Computed values

Within SevenNet-0 (machine-learned potential), CdZn$_4$O$_5$ (space group I$\bar{4}$m2) is found to have a lowest ω$_{opt}$(Γ) (< 0 if imaginary) of 62.24 cm-1.